Computed values

With transition-state theory with Eckart tunneling on ωB97M-V//ωB97X-D3(BJ) (ωB97X-V for some structures), we obtain for the gas-phase abstraction by an O atom from Ru(C4H6)(PhEt) giving Ru(cyclo[C(CHCH3)CHCHCHCHCH])(CH2CHCHCH2) and OH (PhEt: ethylbenzene) (remark: not checked against measurements; in ωB97M-V at 300 °C it's limited by collisions, so only an upper bound; overstated, as the saddle lies below the reactants; the pair may be trapped as a complex) a base-10 logarithm of the limiting high-pressure rate constant k_∞ in cm³ molecule⁻¹ s⁻¹ at 100 °C of -9.2, a base-10 logarithm of the limiting high-pressure rate constant k_∞ in cm³ molecule⁻¹ s⁻¹ at 200 °C of -9.2, a base-10 logarithm of the limiting high-pressure rate constant k_∞ in cm³ molecule⁻¹ s⁻¹ at 300 °C of -9.2 and a base-10 logarithm of the limiting high-pressure rate constant k_∞ in cm³ molecule⁻¹ s⁻¹ at 400 °C of -9.1.
Calculations on the gas-phase formation of SiI(OCH3)3 and CH3OH from Si(OCH3)4 and HI by protonolysis with transition-state theory with Eckart tunneling on ωB97M-V//ωB97X-D3(BJ) (remark: this method missed its lab check on rates) yield a base-10 logarithm of the limiting high-pressure rate constant k_∞ in cm³ molecule⁻¹ s⁻¹ at 100 °C of -25.8, a base-10 logarithm of the limiting high-pressure rate constant k_∞ in cm³ molecule⁻¹ s⁻¹ at 200 °C of -23.2, a base-10 logarithm of the limiting high-pressure rate constant k_∞ in cm³ molecule⁻¹ s⁻¹ at 300 °C of -21.5 and a base-10 logarithm of the limiting high-pressure rate constant k_∞ in cm³ molecule⁻¹ s⁻¹ at 400 °C of -20.3.
With transition-state theory with Eckart tunneling on r2SCAN-D4//ωB97X-D3(BJ), we obtain for the gas-phase protolysis Hf(N(CH3)2)3Cp + N2H4 → Hf(N(CH3)2)3(NH2NH) + CpH (remark: the same calculation in ωB97M-V missed its lab check on rates) a base-10 logarithm of the limiting high-pressure rate constant k_∞ in cm³ molecule⁻¹ s⁻¹ at 100 °C of -23.4, a base-10 logarithm of the limiting high-pressure rate constant k_∞ in cm³ molecule⁻¹ s⁻¹ at 200 °C of -21.7, a base-10 logarithm of the limiting high-pressure rate constant k_∞ in cm³ molecule⁻¹ s⁻¹ at 300 °C of -20.5 and a base-10 logarithm of the limiting high-pressure rate constant k_∞ in cm³ molecule⁻¹ s⁻¹ at 400 °C of -19.7.
With transition-state theory with Eckart tunneling on CCSD(T)//ωB97X-D3(BJ), we obtain for the vapor-phase oxidative addition (OA) step RhCl(PF3) + H2S → RhH(SH)Cl(PF3) (remark: the same calculation in ωB97M-V missed its lab check on rates; in ωB97M-V at 300 °C it's limited by collisions, so only an upper bound; part of the path wasn't followed, so the barrier may be higher; needs a change of spin, so may be far slower; another path, which needs no crossing of spins, may set the rate; overstated, as the saddle lies below the reactants; may be far slower at low pressure; its basis overbinds saddles with such heavy atoms, so the barrier is probably too low) a log10 k (k in cm³ molecule⁻¹ s⁻¹, 100 °C, singlet path, high-pressure limit) of -9.4, a log10 k (k in cm³ molecule⁻¹ s⁻¹, 200 °C, singlet path, high-pressure limit) of -9.3, a log10 k (k in cm³ molecule⁻¹ s⁻¹, 300 °C, singlet path, high-pressure limit) of -9.3 and a log10 k (k in cm³ molecule⁻¹ s⁻¹, 400 °C, singlet path, high-pressure limit) of -9.3.
Calculations on the gas-phase abstraction WH2Cp2 + F → WHCp2 + HF with transition-state theory with Eckart tunneling on PBE0-D3(BJ)//ωB97X-D3(BJ) (remark: not checked against measurements; in ωB97M-V at 300 °C it's limited by collisions, so only an upper bound; overstated, as the saddle lies below the reactants; strong spin-orbit coupling is left out) yield a base-10 logarithm of the limiting high-pressure rate constant k_∞ in cm³ molecule⁻¹ s⁻¹ at 100 °C of -9.3, a base-10 logarithm of the limiting high-pressure rate constant k_∞ in cm³ molecule⁻¹ s⁻¹ at 200 °C of -9.2, a base-10 logarithm of the limiting high-pressure rate constant k_∞ in cm³ molecule⁻¹ s⁻¹ at 300 °C of -9.2 and a base-10 logarithm of the limiting high-pressure rate constant k_∞ in cm³ molecule⁻¹ s⁻¹ at 400 °C of -9.2.
With transition-state theory with Eckart tunneling on PW6B95-D3(BJ)//ωB97X-D3(BJ), we obtain for the gas-phase oxidative addition Ir(EtCp)(CO) + CH3OH → IrH(CH3O)(EtCp)(CO) (remark: the same calculation in ωB97M-V missed its lab check on rates; needs a change of spin, so may be far slower; overstated, as the saddle lies below the reactants; may be far slower at low pressure; a path in another spin may be far faster; strong spin-orbit coupling is left out) a log10 k (k in cm³ molecule⁻¹ s⁻¹, 100 °C, singlet path, high-pressure limit) of -11.1, a log10 k (k in cm³ molecule⁻¹ s⁻¹, 200 °C, singlet path, high-pressure limit) of -12.0, a log10 k (k in cm³ molecule⁻¹ s⁻¹, 300 °C, singlet path, high-pressure limit) of -12.6 and a log10 k (k in cm³ molecule⁻¹ s⁻¹, 400 °C, singlet path, high-pressure limit) of -13.0.
With transition-state theory with Eckart tunneling on PBE0-D3(BJ)//ωB97X-D3(BJ), we obtain for the gas-phase protolysis SiH3N(CH3)2 + CH3CH(CH3)OH → SiH2(N(CH3)2)(OCH(CH3)2) + H2 (remark: the same calculation in ωB97M-V missed its lab check on rates) a base-10 logarithm of the limiting high-pressure rate constant k_∞ in cm³ molecule⁻¹ s⁻¹ at 100 °C of -29.7, a base-10 logarithm of the limiting high-pressure rate constant k_∞ in cm³ molecule⁻¹ s⁻¹ at 200 °C of -26.9, a base-10 logarithm of the limiting high-pressure rate constant k_∞ in cm³ molecule⁻¹ s⁻¹ at 300 °C of -25.1 and a base-10 logarithm of the limiting high-pressure rate constant k_∞ in cm³ molecule⁻¹ s⁻¹ at 400 °C of -23.7.
Calculations on the gas-phase formation of W(OH)3Br2 and HBr from W(OH)2Br3 and H2O by protonolysis with transition-state theory with Eckart tunneling on PW6B95-D3(BJ)//ωB97X-D3(BJ) (remark: the same calculation in ωB97M-V missed its lab check on rates; strong spin-orbit coupling is left out) yield a base-10 logarithm of the limiting high-pressure rate constant k_∞ in cm³ molecule⁻¹ s⁻¹ at 100 °C of -16.6, a base-10 logarithm of the limiting high-pressure rate constant k_∞ in cm³ molecule⁻¹ s⁻¹ at 200 °C of -16.0, a base-10 logarithm of the limiting high-pressure rate constant k_∞ in cm³ molecule⁻¹ s⁻¹ at 300 °C of -15.6 and a base-10 logarithm of the limiting high-pressure rate constant k_∞ in cm³ molecule⁻¹ s⁻¹ at 400 °C of -15.2.
Calculations on the gas-phase protolysis TiF2I2 + HF → TiF3I + HI with transition-state theory with Eckart tunneling on r2SCAN-D4//ωB97X-D3(BJ) (remark: the same calculation in ωB97M-V missed its lab check on rates) yield a base-10 logarithm of the limiting high-pressure rate constant k_∞ in cm³ molecule⁻¹ s⁻¹ at 100 °C of -14.7, a base-10 logarithm of the limiting high-pressure rate constant k_∞ in cm³ molecule⁻¹ s⁻¹ at 200 °C of -14.4, a base-10 logarithm of the limiting high-pressure rate constant k_∞ in cm³ molecule⁻¹ s⁻¹ at 300 °C of -14.1 and a base-10 logarithm of the limiting high-pressure rate constant k_∞ in cm³ molecule⁻¹ s⁻¹ at 400 °C of -13.8.
With transition-state theory with Eckart tunneling on r2SCAN-D4//ωB97X-D3(BJ), we obtain for the gas-phase formation of Al(CH3)(OOH)Cl and CH4 from Al(CH3)2Cl and H2O2 by protonolysis (remark: the same calculation in ωB97M-V missed its lab check on rates) a base-10 logarithm of the limiting high-pressure rate constant k_∞ in cm³ molecule⁻¹ s⁻¹ at 100 °C of -11.4, a base-10 logarithm of the limiting high-pressure rate constant k_∞ in cm³ molecule⁻¹ s⁻¹ at 200 °C of -12.0, a base-10 logarithm of the limiting high-pressure rate constant k_∞ in cm³ molecule⁻¹ s⁻¹ at 300 °C of -12.3 and a base-10 logarithm of the limiting high-pressure rate constant k_∞ in cm³ molecule⁻¹ s⁻¹ at 400 °C of -12.5.
Calculations on the gas-phase formation of BBr2NHC(CH3)3 and HBr from BBr3 and (CH3)3CNH2 by protonolysis with transition-state theory with Eckart tunneling on ωB97M-V//ωB97X-D3(BJ) (remark: this method missed its lab check on rates; overstated, as the saddle lies below the reactants) yield a base-10 logarithm of the limiting high-pressure rate constant k_∞ in cm³ molecule⁻¹ s⁻¹ at 100 °C of -13.1, a base-10 logarithm of the limiting high-pressure rate constant k_∞ in cm³ molecule⁻¹ s⁻¹ at 200 °C of -13.6, a base-10 logarithm of the limiting high-pressure rate constant k_∞ in cm³ molecule⁻¹ s⁻¹ at 300 °C of -13.9 and a base-10 logarithm of the limiting high-pressure rate constant k_∞ in cm³ molecule⁻¹ s⁻¹ at 400 °C of -14.1.
With transition-state theory with Eckart tunneling on r2SCAN-D4//ωB97X-D3(BJ), we obtain for the gas-phase ligand exchange BBr3 + SiH2I2 → BBr2I + SiH2BrI (remark: not checked against measurements) a base-10 logarithm of the limiting high-pressure rate constant k_∞ in cm³ molecule⁻¹ s⁻¹ at 100 °C of -31.0, a base-10 logarithm of the limiting high-pressure rate constant k_∞ in cm³ molecule⁻¹ s⁻¹ at 200 °C of -27.7, a base-10 logarithm of the limiting high-pressure rate constant k_∞ in cm³ molecule⁻¹ s⁻¹ at 300 °C of -25.5 and a base-10 logarithm of the limiting high-pressure rate constant k_∞ in cm³ molecule⁻¹ s⁻¹ at 400 °C of -23.9.
Calculations on the gas-phase ligand-exchange reaction SiHCl(CH3)2 + AlH3 → SiH2ClCH3 + AlH2(CH3) with transition-state theory with Eckart tunneling on CCSD(T)//ωB97X-D3(BJ) (remark: not checked against measurements) yield a base-10 logarithm of the limiting high-pressure rate constant k_∞ in cm³ molecule⁻¹ s⁻¹ at 100 °C of -26.5, a base-10 logarithm of the limiting high-pressure rate constant k_∞ in cm³ molecule⁻¹ s⁻¹ at 200 °C of -23.9, a base-10 logarithm of the limiting high-pressure rate constant k_∞ in cm³ molecule⁻¹ s⁻¹ at 300 °C of -22.2 and a base-10 logarithm of the limiting high-pressure rate constant k_∞ in cm³ molecule⁻¹ s⁻¹ at 400 °C of -20.9.
Calculations on the gas-phase protolysis SiH2(OCH3)2 + H2 → SiH3OCH3 + CH3OH with transition-state theory with Eckart tunneling on PBE0-D3(BJ)//ωB97X-D3(BJ) (remark: the same calculation in ωB97M-V missed its lab check on rates) yield a base-10 logarithm of the limiting high-pressure rate constant k_∞ in cm³ molecule⁻¹ s⁻¹ at 100 °C of -40.2, a base-10 logarithm of the limiting high-pressure rate constant k_∞ in cm³ molecule⁻¹ s⁻¹ at 200 °C of -34.3, a base-10 logarithm of the limiting high-pressure rate constant k_∞ in cm³ molecule⁻¹ s⁻¹ at 300 °C of -30.4 and a base-10 logarithm of the limiting high-pressure rate constant k_∞ in cm³ molecule⁻¹ s⁻¹ at 400 °C of -27.6.
With transition-state theory with Eckart tunneling on ωB97M-V//ωB97X-D3(BJ), we obtain for the gas-phase addition reaction of WOF4 with BCl3 giving W(BCl2O)ClF4 (remark: not checked against measurements; may be far slower at low pressure) a base-10 logarithm of the limiting high-pressure rate constant k_∞ in cm³ molecule⁻¹ s⁻¹ at 100 °C of -21.9, a base-10 logarithm of the limiting high-pressure rate constant k_∞ in cm³ molecule⁻¹ s⁻¹ at 200 °C of -20.3, a base-10 logarithm of the limiting high-pressure rate constant k_∞ in cm³ molecule⁻¹ s⁻¹ at 300 °C of -19.3 and a base-10 logarithm of the limiting high-pressure rate constant k_∞ in cm³ molecule⁻¹ s⁻¹ at 400 °C of -18.5.
Calculations on the gas-phase silylation Rh(Me-amd)(CO)2 + Si2H6 → Rh(SiH3)(CO)2 + SiH3N(C(CH3)(NCH3))(CH3) (Me-amd: N,N'-dimethylacetamidinate) with transition-state theory with Eckart tunneling on PW6B95-D3(BJ)//ωB97X-D3(BJ) (remark: not checked against measurements; another path may be far faster) yield a base-10 logarithm of the limiting high-pressure rate constant k_∞ in cm³ molecule⁻¹ s⁻¹ at 100 °C of -21.0, a base-10 logarithm of the limiting high-pressure rate constant k_∞ in cm³ molecule⁻¹ s⁻¹ at 200 °C of -19.7, a base-10 logarithm of the limiting high-pressure rate constant k_∞ in cm³ molecule⁻¹ s⁻¹ at 300 °C of -18.9 and a base-10 logarithm of the limiting high-pressure rate constant k_∞ in cm³ molecule⁻¹ s⁻¹ at 400 °C of -18.3.